Ca9Ag18Cd2Ga16 (space group Cm), intermediate defect pair by r2SCAN => d_min(Cd–Cd) 4.180 Å
ordered Zr0.25Ti0.75Fe (space group P4/mmm), neutral Ti vacancy (site 3 of 3), 32 atoms/cell by r²SCAN+rVV10 (remark: doubtful) => average DOS within approximately ±0.4 eV of the Fermi level 0.445 states/eV per atom
Cs2CeBr6 (space group P-3m1) by r2SCAN => E_form -2.1 eV/atom
barite (BaSO4), (001) surface plane, d_slab = 7.1 Å by HSE12 => ionization energy 8.2 eV
Ti2As (space group Pnma), (001) surface plane, d_slab = 8.1 Å by PBEsol => average DOS within approximately ±0.2 eV of the Fermi level 1.074 states/eV per atom
V10Mo (space group C2/m), (100) surface plane, d_slab = 15.9 Å by r²SCAN-L => work function 3.6 eV
CuNiZn2Si (space group P2/m) by PBEsol => ΘD (elastic) 446.4 K
α-GeSe, substitutional Re impurity at the Ge site, substituted fraction x = 1/16 by rVV10 => net spin magnetic moment per cell 1 μ_B, maximum atom-resolved spin moment 0.773 μ_B